[r2SCAN+rVV10] tungsten monoboride (C2/c), neutral point defect Vac_W, 32-atom cell, W-rich (remark: doubtful: it includes the strain energy of another functional's geometry): E_form = 1.63 eV
[DFT-PBE] InGaPSb (Pmm2), neutral point defect Ga_P, under -1.6% of biaxial strain in the (001) plane (on the ordered crystal's own axes), 32-atom cell, from the pure elements (remark: doubtful): E_form = 1.09 eV
[PET-MAD-S 1.6 (machine-learned potential)] B2 cobalt monoaluminide, neutral point defect Vac_Co, 32-atom cell, Al-rich: E_form = 0.10 eV
[DFT-PBEsol] ZnCr2O2Se2 (Cm), neutral point defect Vac_Se (site 1 of 3), 28-atom cell, from the pure elements: E_form = 2.74 eV